DFT results

According to HSE06 on r²SCAN+rVV10 geometries, wurtzite AlN with Sc on 50% of the cation sites (stress-free, one quasi-random Al24Sc24N48 cell) (remark: this method missed its lab check) has a calculated band gap Eg (counting any defect levels) of 3.60 eV.

At the optB88-vdW//r²SCAN+rVV10 level, the reaction [C2H5O]* + Hf(MeCp)2Me(OMe) → Me* + [C2H5O]Hf(MeCp)2(OMe) (Hf(MeCp)2Me(OMe) = methoxo(methyl)bis(methylcyclopentadienyl)hafnium) at a full inhibitor layer of ethanol (bound by EtOH → C2H5O* + ½ H2; 5.7 per nm²) on clean (0001) facet of Ru (1.57 nm² cell) (remark: not checked against measurements; the separated products may be too high) shows a reaction energy from the separated reactants to the separated products of -0.01 eV.

According to r²SCAN+rVV10, a single Nb atom adsorbed on clean TiN(111) with Ti as the outermost layer (remark: this method missed its lab check on metal adatoms; the program warned about an electronic state; the slab's magnetism may be an artefact) has a ΔE_ads from the free atom (negative = exothermic) of -5.398 eV.

According to ωB97X-D3(BJ), the bimolecular gas-phase exchange HfF4 + AlI3 → HfF3I + AlFI2 has a length of the newly formed Hf–I bond in the first product of 2.67 Å, a Mayer's bond order for the new hafnium-iodine bond in the first-listed product of 1.11, a q_Hf (Hirshfeld, product 1) of 0.89 e, a length of the newly formed Al–F bond in the second product of 1.64 Å, an Al–F Mayer bond order in the second product (new bond) of 1.14 and a Hirshfeld charge at the Al center of the second product of 0.50 e.

At the transition-state theory on HSE06-D3(BJ)//r²SCAN+rVV10 level, the reaction [C5H7O2]* + Hf(NMe2)4 → NMe2* + [C5H7O2]Hf(NMe2)3* (Hf(NMe2)4 = tetrakis(dimethylamido)hafnium) at a full inhibitor layer of acetylacetone (enol) (bound by Hacac + OH* → C5H7O2* + H2O; 3.6 per nm²), less one molecule per cell, on non-crystalline Al2O3 with 7.2 surface OH groups per square nanometer (1.11 nm² cell, gas at 10 Pa) (remark: not checked against measurements; an unconfirmed saddle; one patch of a glass that a learned potential made; the product can fall back, so it assumes a further step that takes 1 s; the slab has a lower form; with estimated vibrations) shows a log₁₀ of the net reaction rate per surface site (s⁻¹) at 150 °C, side reactions ignored of -30.6, a log₁₀ of the net reaction rate per surface site (s⁻¹) at 250 °C, side reactions ignored of -27.0 and a log₁₀ of the net reaction rate per surface site (s⁻¹) at 350 °C, side reactions ignored of -25.9.

At the transition-state theory with Eckart tunneling on ωB97M-V//ωB97X-D3(BJ) (ωB97X-V for some structures) level, the gas-phase reaction MoOF4 + SiH(OSiH3)3 → MoH(O)F3 + SiF(OSiH3)3 (second reactant: a molecular model of a hydride; surface modeled: silica) (remark: not checked against measurements; part of the path wasn't followed, so the barrier may be higher) shows a decadic logarithm of the fraction of reactive collisions in the infinite-pressure limit at 100 °C of -14.5, a decadic logarithm of the fraction of reactive collisions in the infinite-pressure limit at 200 °C of -12.7, a decadic logarithm of the fraction of reactive collisions in the infinite-pressure limit at 300 °C of -11.5 and a decadic logarithm of the fraction of reactive collisions in the infinite-pressure limit at 400 °C of -10.7.

At the RPBE//rev-vdW-DF2 level, H-covered Cu(111) surface (atomic H adlayer) (0.9 nm² cell) shows a ΔEf per adsorbate at 1.1 nm^-2 vs. H2(g), mean of -0.09 eV, a ΔEf per adsorbate at 4.4 nm^-2 vs. H2(g), mean of -0.08 eV, a ΔEf per adsorbate at 6.7 nm^-2 vs. H2(g), mean of -0.08 eV, a ΔEf per adsorbate at 8.9 nm^-2 vs. H2(g), mean of -0.06 eV, a ΔEf per adsorbate at 11.1 nm^-2 vs. H2(g), mean of -0.06 eV and a ΔEf per adsorbate at 13.3 nm^-2 vs. H2(g), mean of -0.07 eV.

According to ωB97M-V//ωB97X-D3(BJ), the gas-phase insertion pathway from RuOF4 + SiH2 to RuO(SiH2F)F3 (remark: this method missed its lab check on transition metals' reaction enthalpies; a species has a lower, rearranged form) has a ΔH of reaction at 298 K of -454.7 kJ mol⁻¹, a ΔrG(100 °C, 1 bar) of -402.8 kJ mol⁻¹, a ΔrG(200 °C, 1 bar) of -388.2 kJ mol⁻¹, a ΔrG(300 °C, 1 bar) of -373.7 kJ mol⁻¹ and a ΔrG(400 °C, 1 bar) of -359.2 kJ mol⁻¹.

At the rev-vdW-DF2 level, the reaction H2* + F* → HF* + H* on Si-terminated hexagonal MoSi2(10-11) (remark: DFT didn't follow the whole path) shows a length of the breaking H-H bond at the TS of 1.10 Å, a r(H···F) of the newly forming bond in the transition structure of 1.17 Å, a magnitude of the TS imaginary frequency with the slab atoms held fixed of 881 1/cm, a net Bader charge of the adsorbate at the transition state of -0.70 e and a ΔE_ZPE‡ for the forward reaction of -0.01 eV.

According to PBE0-D3(BJ)//ωB97X-D3(BJ), the reaction TeH(CF3)(g) → TeH(g) + CF3(g) (remark: not checked against measurements) has a bond strength (BDE, 0 K) of 2.08 eV.

At the B3LYP-D4/C-PCM level, the third intermediate in the aqueous cleavage of the Si-N bond of Si(NH2)2(OH)-NHSiH3 (a cluster model of silicon nitride) by water (helped by acetic acid) (3 further explicit waters, etchant at 1 mol/L, associative path; at this point: adduct) shows an internuclear distance of the scissile Si–N bond to the leaving group of 1.731 Å.

According to rev-vdW-DF2, solid Ga(C3H9As)Br3 (C3H9As has SMILES C[As](C)C) (molecular crystal, space group P21/m, 2 formula units per primitive cell) has a density of 2.747 g cm⁻³, a lattice parameter along the unique axis of 10.666 Å and a lowest Γ-point optical phonon wavenumber of 14 1/cm.